According to HISS, Se on O's site in monoclinic HfO2 in P21/c (on the O site with 4 Hf neighbours at a mean 2.20 Å, net spin 0 μB at charge +4 and 1 μB at charge +3, in a metastable form at charge +3) (remark: it has rearranged away from the named sites; one charge is never the lowest (negative U); an unsure charge correction; the host also self-traps holes; such barriers missed their lab check, and real ones can be far lower) has a classical hole capture barrier at charge +3 from the configuration coordinate diagram of 0.11 eV and a Marcus barrier for valence-band hole capture by the +3 charge state of 0.10 eV.
According to DD-r2SCAN, the Hg_Si defect in low quartz (silicon(IV) oxide) (M_tot = 1 μ_B at q = -1, M_tot = 0 μ_B at q = -2, metastable state at q = -2) (remark: such barriers missed their lab check, and real ones can be far lower) has a classical electron-capture energy barrier from the crossing of the configuration-coordinate curves, initial charge -1 of 2.06 eV and a Marcus barrier for conduction-band electron capture by the -1 charge state of 2.47 eV.
At the hybrid DFT (HSE06) level, the Va_Si defect in 4H-carborundum (Si site with quasi-cubic stacking, spin magnetic moments of 3 μB in the -1 charge state and 2 μB in the -2 charge state, with the -1 state in a metastable atomic configuration) (remark: from an extrapolated curve; such barriers missed their lab check, and real ones can be far lower) shows a classical electron-capture energy barrier from the crossing of the configuration-coordinate curves, initial charge -1 of 0.20 eV.
According to DFT (r2SCAN), the C_O defect in beta-gallium sesquioxide (O sublattice position coordinated by 3 Ga atoms, mean separation 1.87 Å, total spin magnetization 1 μB (charge state +1), 0 μB (charge state 0)) (remark: one charge is never the lowest (negative U); the host also self-traps holes; such barriers missed their lab check, and real ones can be far lower) has a classical hole capture barrier at charge 0 from the configuration coordinate diagram of 0.00 eV and a Marcus barrier for valence-band hole capture by the 0 charge state of 0.00 eV.
At the DD-r2SCAN level, the Va_Ga–Mn_Ga center in GaN (gallium mononitride) (net magnetization 4 μB (q = +1), 5 μB (q = 0)) (remark: the spin is unsure; from an extrapolated curve; such barriers missed their lab check, and real ones can be far lower) shows a classical electron-capture energy barrier from the crossing of the configuration-coordinate curves, initial charge +1 of 0.95 eV and a classical hole capture barrier at charge 0 from the configuration coordinate diagram of 0.11 eV.
According to HISS, the Ta_Ge defect in Ge (germanium) (net magnetization 1 μB (q = 0), 2 μB (q = -1)) (remark: from an extrapolated curve; such barriers missed their lab check, and real ones can be far lower) has a classical hole capture barrier at charge -1 from the configuration coordinate diagram of 1.55 eV.
According to DFT (r2SCAN), the Va_Si–Bi_Si center in Si (elemental silicon) (net magnetization 2 μB (q = +1), 1 μB (q = 0)) (remark: the spin is unsure; may be a broken-symmetry spin state; such barriers missed their lab check, and real ones can be far lower) has a classical hole capture barrier at charge 0 from the configuration coordinate diagram of 0.00 eV and a Marcus barrier for valence-band hole capture by the 0 charge state of 0.00 eV.
At the DD-r2SCAN level, the P_O defect in InGaZnO4 (indium gallium zinc oxide) in P2/m (cation-ordered model, O sublattice site surrounded by 2 Ga + 2 Zn at 2.03 Å on average, spin moment 0 μB at charge +1 and 1 μB at charge 0, higher-energy local minimum at charge +1) (remark: one charge is never the lowest (negative U); one vibration describes it poorly; from an extrapolated curve; such barriers missed their lab check, and real ones can be far lower) shows a classical electron-capture energy barrier from the crossing of the configuration-coordinate curves, initial charge +1 of 0.30 eV and a Marcus barrier for conduction-band electron capture by the +1 charge state of 0.06 eV.
At the HISS level, the Sn_Si defect in beta-trisilicon tetranitride (net magnetization 1 μB (q = -1), 0 μB (q = -2)) (remark: one charge is never the lowest (negative U); it has rearranged away from the named sites; one vibration describes it poorly; such barriers missed their lab check, and real ones can be far lower) shows a classical electron-capture energy barrier from the crossing of the configuration-coordinate curves, initial charge -1 of 0.05 eV, a Marcus barrier for conduction-band electron capture by the -1 charge state of 0.02 eV and a Marcus barrier for valence-band hole capture by the -2 charge state of 0.40 eV.
At the DFT (r2SCAN) level, the Ir_i defect in α-aluminum(III) oxide (M_tot = 1 μ_B at q = 0, M_tot = 0 μ_B at q = -1, metastable state at q = 0) (remark: one charge is never the lowest (negative U); such barriers missed their lab check, and real ones can be far lower) shows a classical electron-capture energy barrier from the crossing of the configuration-coordinate curves, initial charge 0 of 0.50 eV, a Marcus barrier for conduction-band electron capture by the 0 charge state of 0.24 eV and a Marcus barrier for valence-band hole capture by the -1 charge state of 1.13 eV.
At the HISS level, the Va_Si–C_Si center in zincblende Si0.5Ge0.5 (alloy with ordered site occupancy, spin-only moment 1 μ_B at charge state +1, 0 μ_B at charge state 0) (remark: the same atoms are lower as another defect; the spin is unsure; may be a broken-symmetry spin state; such barriers missed their lab check, and real ones can be far lower) shows a classical hole capture barrier at charge 0 from the configuration coordinate diagram of 0.06 eV and a Marcus barrier for valence-band hole capture by the 0 charge state of 0.04 eV.
At the DD-r2SCAN level, the Ru_Zr defect in m-zirconium(IV) oxide (net magnetization 2 μB (q = 0), 1 μB (q = -1)) (remark: from an extrapolated curve; such barriers missed their lab check, and real ones can be far lower) shows a classical electron-capture energy barrier from the crossing of the configuration-coordinate curves, initial charge 0 of 1.18 eV.